DFT results

Crystal  Theory  Remark  Thermodynamic threshold energy at 0 K [eV]
the gas-phase dissociative ionization e⁻ + AlH(NH2)2 → Al(NH2)2 + H⁺ + 2 e⁻  ωB97M-V//ωB97X-D3(BJ)  not checked against measurements  17.28
gas-phase electron-impact dissociative ionization SiO + e⁻ → O⁺ + Si + 2e⁻  CCSD(T)//ωB97X-D3(BJ)  not checked against measurements  21.63
gas-phase dissociative electron attachment e⁻ + GaCl3(SMe2) → GaCl2(SMe2)⁻ + Cl  ωB97M-V//ωB97X-D3(BJ)  not checked against measurements  1.82
the gas-phase dissociative ionization e⁻ + Co(MeCp)(CO) → Co(MeCp) + CO⁺ + 2 e⁻  PBE0-D3(BJ)//ωB97X-D3(BJ)  not checked against measurements  16.16